Computed values

| formula | space group | theory | remark | net moment [μB per atom] |
|---|---|---|---|---|
| Ca2O6 | #167 | DFT (r2SCAN) | the magnetic order is undecided | 0.12 |
| Gd2Re3Ru | #194 | DFT (r2SCAN) | - | 2.27 |
| AgCa2Ga | #225 | DFT (r2SCAN) | - | 0.00 |
| Ti2NbB6 | P6/mmm | DFT (r2SCAN) | - | 0.00 |
| alpha-NaAlO2 | R-3m | r2SCAN+rVV10 | - | 0.00 |
| CrFeO4Zn | #74 | r2SCAN+U | - | 0.29 |
| anhydrite-type sodium perchlorate | - | hybrid DFT (HSE06) | - | 0.00 |
| Cu2PdCl4 | Cmce | hybrid DFT (HSE06) | - | 0.00 |
| HK3O2 | #161 | DFT (r2SCAN) | - | 0.00 |
| C9La | #191 | DFT (r2SCAN) | - | 0.00 |
| BHF2 | P41212 | r2SCAN+D4 | - | 0.00 |
| C2LuO6Tl | #148 | PBE0 | - | 0.00 |
| NiMn2O5 | P-1 | DFT (PBE) | - | 0.12 |
| B4CoRu3Y | #11 | DFT (r2SCAN) | - | 0.00 |
| Mg3In2Te6 | C2 | DFT (PBE) | - | 0.00 |
| Ru2S4Sn | #227 | DFT (PBE) | - | 0.00 |
| GaRu4SbW2 | #123 | DFT (r2SCAN) | - | 0.12 |
| Li2VN2 | Ibam | DFT (r2SCAN) | - | 0.00 |
| TmRu3B2 | P6/mmm | DFT (r2SCAN) | 4f moments left out | 0.00 |
| LiCo2O3 | C2/m | r2SCAN+U | - | 0.00 |
| cesium tin iodide | #194 | r2SCAN+rVV10 | - | 0.00 |
| AsBaCd | #36 | DFT (r2SCAN) | - | 0.00 |
| KGaTe2 | I4/mcm | r2SCAN+rVV10 | - | 0.00 |
| Ca2CoOsSi2 | #115 | DFT (r2SCAN) | - | 0.00 |
| F6HgPdTl2 | #225 | DFT (r2SCAN) | - | 0.00 |
| O6Pa2Sr | #70 | DFT (r2SCAN) | - | 0.00 |
| C2CuKO6 | #148 | DFT (r2SCAN) | the magnetic order is undecided | 0.20 |
| NaNi2Se4 | #12 | r2SCAN+rVV10 | the magnetic order is undecided | 0.14 |
| Cr2CN | P-6m2 | DFT (PBE) | - | 0.00 |
| stibnite (Sb2S3) | Pnma | DFT (r2SCAN) | - | 0.00 |
| Th3PaSb5 | P63/mcm | r2SCAN+rVV10 | - | 0.13 |
| Co3Rh | #221 | DFT (r2SCAN) | - | 1.72 |